DFT results

DD-PBE0 on HSE06 geometries predicts that Lu on Hf's site next to Sn on Hf's site in monoclinic HfO2 (P21/c) (charge 0, spin 1/2, about C1 symmetry, nucleus: Hf with 7 O at 2.03 to 2.21 Å, 2.21 Å from the atom with the most spin) (remark: the isotropic part lacks core polarization) has a Hf-177 isotropic HFCC of -9.66 MHz and an axial part (A∥ − A_iso)/2 of the ¹⁷⁷Hf hyperfine tensor of -0.46 MHz.